1. MgSi2O5 (Cmcm), (001) surface, 4.8 Å film: PBEsol γ_surf 1.11 J m-2
2. HfZn₃Ga₃ (R-3m, no. 166), Sn-on-Ga substitution, 1 in 12: r2SCAN+SOC (remark: doubtful: it includes the strain energy of another functional's geometry) energy of substitution 0.41 eV
3. Ag4Cu3 (C2/m): r2SCAN+SOC formation energy per atom 0.08 eV per atom
4. (10-10)-oriented Mg₃Pd₄Al₂ surface (P-3m1, no. 164), 11.3 Å film: r2SCAN+rVV10 density of states N(E) averaged over approximately E_F ± 0.2 eV 0.343 states/eV per atom
5. ZnMn₂Te₄ (I4₁/amd, no. 141), Ga-on-Zn substitution, 1 in 4: PET-OMat-S (machine-learned potential) energy of substitution 0.19 eV
6. CaCu₄In (F-43m, no. 216), neutral Cu vacancy defect, 24-atom cell: r2SCAN average outward relaxation of the first-neighbor shell around the defect 0.028 Å, largest displacement of a host atom 0.081 Å
7. Ga4Al4Te3Se5 (P3m1), P substituting for Te (site 1 of 3), 1 in 9: r2SCAN+D3(BJ) energy of substitution 1.00 eV
8. ilmenite-type ZnSiO₃ (R-3, no. 148), Sn-on-Si substitution, 12.5% Sn: HSE06 a-axis length 4.819 Å, c 13.87 Å, average bond length at the dopant site (6 nearest neighbors) 2.021 Å, ΔV/V (per-atom volumes) 3.635 %